## Pd5SnP [P4/mmm]
r²SCAN results
ΔEf: -0.55 eV per atom

## Cu1 Mg6 Pt5 [P2/m, #10]
r²SCAN results
ΔEf: -0.78 eV per atom

## Mo4 Nb1 V5 [P4/mmm, #123]
r²SCAN results
ΔEf: -0.09 eV per atom

## Eu1 Ge7 Rh3 [R3̄c, #167]
r²SCAN results
ΔEf: -0.48 eV per atom

## Co1 Cu1 F6 Na2 [P2₁/c, #14]
r2SCAN+U results
ΔEf: -2.47 eV per atom

## Br6 Cd1 Mn1 Tl2 [R3̄, #148]
r2SCAN+U+rVV10 results
ΔEf: -1.05 eV per atom

## Ca1 In2 Mg2 [I4/mmm, #139]
r²SCAN results
ΔEf: -0.33 eV per atom

## CH3LiO3 [Pna21]
r2SCAN+rVV10 results
ΔEf: -1.30 eV per atom

## Hg2In3TiCl6 [C2/m]
r2SCAN+U+rVV10 results
ΔEf: -1.04 eV per atom

## Ag1 Au5 Ge1 [P4/mmm, #123]
r²SCAN results
ΔEf: 0.02 eV per atom

## SmRuGe [P4/nmm]
r²SCAN results
ΔEf: -0.75 eV per atom

## Bi2 Cr1 O6 [P4₂/mnm, #136]
r²SCAN results
ΔEf: -1.35 eV per atom